Q: What does DFT-HSE06 give for ZrTi3N2 in Amm2?
A: The density of states within about 0.4 eV of the Fermi level is 0.370 states/eV per atom.

Task: estimate the DFT-PBEsol result for a neutral As-site vacancy (V_As) in Ag2AsMgS4 in I-4, #82 (supercell of 32 atoms).
Answer: density of states within about 0.4 eV of the Fermi level 0.331 states/eV per atom

Q: What does N12 give for a neutral Cu-site vacancy (V_Cu) in intermetallic Ti2MoCu in Fm-3m, #225 (supercell of 32 atoms)?
A: The density of states within about 0.4 eV of the Fermi level is 0.854 states/eV per atom.

Task: estimate the DFT-r2SCAN result for intermetallic Sr3Ag9Zn2 in Immm, #71.
Answer: density of states within about 0.4 eV of the Fermi level 0.367 states/eV per atom

Q: What does DFT-HSE06 give for neutral antisite Ba on the Mg sublattice (Ba_Mg) in intermetallic BaMg2AuZn in I4mm, #107 (supercell of 25 atoms)?
A: The density of states within about 0.4 eV of the Fermi level is 0.560 states/eV per atom.

Q: What does DFT (LDA) give for a neutral Ag-site vacancy (V_Ag) in La2AgSi (lanthanum silver silicide) in P2_1/m, #11 (supercell of 32 atoms)?
A: The density of states within about 0.4 eV of the Fermi level is 1.008 states/eV per atom.

Q: What does DFT-r2SCAN give for a substitutional Ni impurity at the Mn site (Ni_Mn) in intermetallic MnRh2Ga in Fm-3m, #225 (with 12.5% nickel)?
A: The density of states within about 0.4 eV of the Fermi level is 0.530 states/eV per atom, the spin polarisation near the Fermi level is 53.33 %, the net spin moment of the cell is 33.12 μB and the largest spin moment on one atom is 3.870 μB.

Task: estimate the DFT-PBEsol result for Fe6CoGe (iron cobalt germanide) in P4/mmm, #123.
Answer: density of states within about 0.4 eV of the Fermi level 0.862 states/eV per atom, spin polarisation near the Fermi level -18.80 % and largest spin moment on one atom 2.409 μB

Task: estimate the DFT-HSE06 result for a neutral C-site vacancy (V_C) (next to 2 Nb, 2 Ta and 2 Ti) in Ti2TaNbC4 (titanium tantalum niobium carbide) in Pmmm, #47 (supercell of 32 atoms).
Answer: density of states within about 0.4 eV of the Fermi level 0.239 states/eV per atom

Task: estimate the DFT-HSE06 result for a substitutional B impurity at the C site (B_C) (site 2 of 3) in C3Mo4Si in Pmm2, #25 (with 16.7% boron).
Answer: density of states within about 0.4 eV of the Fermi level 0.335 states/eV per atom

Q: What does BLYP give for Sn substituting for Cr (next to 2 Cr and 6 V) in V3Cr3Mn2 in Pmmm (1 in 12)?
A: The density of states within about 0.4 eV of the Fermi level is 0.706 states/eV per atom.

Q: What does DFT-PBEsol give for ordered Sn0.25Ge0.3125Si0.4375 in Cm, #8?
A: The density of states within about 0.4 eV of the Fermi level is 0.087 states/eV per atom.

Q: What does r²SCAN+SOC give for a substitutional Sb impurity at the Sn site (Sb_Sn) in intermetallic Au2Cu2Sn in P4/mbm, #127 (1/6 substitution)?
A: The density of states within about 0.4 eV of the Fermi level is 0.261 states/eV per atom.

Q: What does DFT-r2SCAN give for neutral antisite Ru on the Ta sublattice (Ru_Ta) in intermetallic TaRu5Al4 in P4/mmm, #123 (supercell of 40 atoms)?
A: The density of states within about 0.4 eV of the Fermi level is 0.626 states/eV per atom.

Task: estimate the HSE12s result for a neutral Ga vacancy (3-fold site) in Ba2Sr3InGa5 in P-6m2 (33-atom cell).
Answer: density of states within about 0.4 eV of the Fermi level 0.484 states/eV per atom

Task: estimate the DFT-HSE06 result for Sr3LaIn4 in P4/mmm.
Answer: density of states within about 0.4 eV of the Fermi level 0.458 states/eV per atom

Task: estimate the DFT-HSE06 result for ZrPd6Au2 in C2/m.
Answer: density of states within about 0.4 eV of the Fermi level 0.312 states/eV per atom

Q: What does DFT (LDA) give for a neutral C interstitial in YAuGa6 in P4/mmm (32-atom cell)?
A: The density of states within about 0.4 eV of the Fermi level is 0.340 states/eV per atom.

Task: estimate the DFT-PBEsol result for a neutral Ti-site vacancy (V_Ti) (15-fold site) in Ti3AlO (titanium aluminum oxide) in Cmcm, #63 (supercell of 30 atoms).
Answer: density of states within about 0.4 eV of the Fermi level 0.634 states/eV per atom

Task: estimate the HISS result for a substitutional Ta impurity at the W site (Ta_W) in intermetallic Nb4W2RuCu in R-3m, #166 (1/8 substitution).
Answer: density of states within about 0.4 eV of the Fermi level 0.386 states/eV per atom

Q: What does r²SCAN+rVV10 give for LaY3Si4 in Cm?
A: The density of states within about 0.4 eV of the Fermi level is 0.571 states/eV per atom.

Task: estimate the DFT-PBEsol result for a substitutional Sb impurity at the Sn site (Sb_Sn) in Ru4Zn2SnGe (ruthenium zinc tin germanide) in P4/mmm, #123 (1/4 substitution).
Answer: density of states within about 0.4 eV of the Fermi level 0.870 states/eV per atom

Q: What does DFT-r2SCAN give for TaNb5Mo6 in Immm?
A: The density of states within about 0.4 eV of the Fermi level is 0.688 states/eV per atom.

Q: What does DFT-PBEsol give for LuSc5Hf2N8 (lutetium scandium hafnium nitride) in Immm, #71?
A: The density of states within about 0.4 eV of the Fermi level is 0.157 states/eV per atom and the energy of mixing from Sc3HfN4 and Lu3HfN4 in the Cmmm structure is 3.273 meV/atom.